{"compound": "α-cristobalite SiO2(101) with 4.9 single silanols per nm²", "system": "reaction O-Hf(C5H5)(NMe2)2* + H2O + H2O → O-Hf(C5H5)(NMe2)(OH)* + HNMe2 + H2O (co-reactant's ligand exchange; following O-H* + HfCp(NMe2)3 → O-Hf(C5H5)(NMe2)2* + HNMe2; the grafted Hf is bonded to one O of the surface), 1.63 nm² cell", "method": "RPBE//r²SCAN+rVV10", "remark": "not checked against measurements", "E_coads of both molecules before reaction, negative = bound [eV]": 0.58, "reaction energy from separated reactants to separated products [eV]": -0.98, "ΔE_rxn from the separated reactants to the separated products, at the most favourable site found [eV]": -0.98, "reaction energy from separated reactants to adsorbed products, before desorption [eV]": -0.28, "overall ΔE for desorbing the two volatile by-products [eV]": -0.70}
{"compound": "slab of Si(110) whose top-layer atoms are each capped with one H", "system": "etch step (*Si)(*SiH)SiF2 + HF(g) + NH3(g) → (*Si)SiF3 + *SiH2 + NH3(g) (HF breaking the Si-Si chain bond, with NH3 as the proton's relay; once the site has reacted with 1 HF), A_cell = 1.25 nm²", "method": "HSE06-D3(BJ)//r²SCAN+rVV10 with a ωB97M-V cluster correction", "remark": "not checked against measurements", "total adsorption energy of the two co-adsorbed reactants (negative for exothermic adsorption) [eV]": -0.88, "reaction energy from separated reactants to separated products [eV]": -0.99, "reaction energy from separated reactants to adsorbed products [eV]": -1.21, "desorption energy of the gas-phase product [eV]": 0.22}
{"compound": "OH/NH-terminated β-Si3N4(0001) (6.0 OH/nm², 6.0 NH/nm²)", "system": "etch step (*N)2(*NH)SiF + HF(g) + HF(g) → (*N)(*NH)SiF2 + *NH + HF(g) (HF breaking the Si-N back bond (to *N), with a second HF as the proton's relay), A_cell = 1.50 nm²", "method": "HSE06-D3(BJ)//r²SCAN+rVV10", "remark": "not checked against measurements; the surface is metastable, as it has a lower form", "total adsorption energy of the two co-adsorbed reactants (negative for exothermic adsorption) [eV]": -0.85, "reaction energy from separated reactants to separated products [eV]": 0.07, "overall reaction energy at the best site identified (reactants and products both separated) [eV]": -0.10, "reaction energy from separated reactants to adsorbed products [eV]": -0.16}
{"compound": "slab of Ge(111) whose top-layer atoms are each capped with one H", "system": "etch step (*Ge)3GeH + HF(g) + NH3(g) → (*Ge)3GeF + H2(g) + NH3(g) (HF replacing H, with NH3 as the proton's relay), A_cell = 1.25 nm²", "method": "rev-vdW-DF2//r²SCAN+rVV10", "remark": "not checked against measurements", "total adsorption energy of the two co-adsorbed reactants (negative for exothermic adsorption) [eV]": -0.85, "reaction energy from separated reactants to separated products [eV]": -0.41, "reaction energy from separated reactants to adsorbed products [eV]": -0.68, "ΔE for desorbing both volatile reaction products [eV]": 0.27}
{"compound": "Si0.5Ge0.5(100)-(2×1), with one H on each dimer atom", "system": "etch step (*Si)2SiF2 + HF(g) + H2O(g) → (*Si)SiF3 + *SiH + H2O(g) (HF breaking the Si-Si back bond, with H2O as the proton's relay; once the site has reacted with 1 HF), at the Si that starts bonded to F at 1.60, F at 1.61, Si at 2.34 and Si at 2.35 Å, whose 2.35 Å bond breaks, 1.22 nm² cell", "method": "HSE06-D3(BJ)//r²SCAN+rVV10 with a CCSD(T) cluster correction", "remark": "not checked against measurements; one random arrangement of the alloy", "total adsorption energy of the two co-adsorbed reactants (negative for exothermic adsorption) [eV]": -0.69, "reaction energy from separated reactants to separated products [eV]": -1.27, "reaction energy from separated reactants to adsorbed products [eV]": -1.38, "desorption energy of the gas-phase product [eV]": 0.11}